Calculated properties

Within r2SCAN ΔSCF on r2SCAN+rVV10 geometries, a surface Hf atom (bonded to 6 O, and to C of the adsorbate; 1.2 Å below the adsorbate-free surface's top heavy atom) beside intact adsorbed CO on bare monoclinic HfO2(001) (coverage 0.95 per nm²) (remark: its lab check passed, but had no case like this; the surface is metastable, as it has a lower form; its calibration, in a metal, may not carry over; a bond of the surface opens; less sure for a transition metal in a compound) is found to have a Hf 4f7/2 core-level binding energy (CLBE, from the surface's pre-adsorption vacuum level, aligned to one measured peak) of 21.86 eV.